formula; symmetry; case; functional; remark; result
VPt5; P4/mmm; -; optB86b-vdW; -; DOS near EF (about ±0.2 eV) 1.167 states/eV per atom
ordered Cd2Ge0.5Si0.5O4; P2/m, monoclinic; biaxial ε∥ = +2.4%, (010) plane; r²SCAN; -; conduction-band effective mass 0.18 m₀
V5RuSi2; P-4m2, tetragonal; -; PBEsol; -; formation energy from the elements -0.6 eV atom⁻¹
MnFe2PtPd2; P2/m, monoclinic; -; r²SCAN; "not the ground state; doubtful: it includes the strain energy of another functional's geometry"; formation energy from the elements -0.3 eV atom⁻¹